Simulation summary

Q: What does HISS give for C on Si's site near the interface of SiO2 on the polar faces of 4H-SiC (model 3) (0.8 Å into the 4H-SiC from interface 1, the Si face, (0001), of 4H-SiC against SiO2, at a site bonded to 3 C + 1 O) (remark: one site in one model; shallow levels aren't counted; its rebonding leaves an atom further out short of a bond)?
A: The equilibrium charge state for E$_{F}$ = E$_{VBM}$ of 4H-SiC is 2 e and the thermodynamically stable charge state with the Fermi level at the 4H-SiC CBM is -2 e.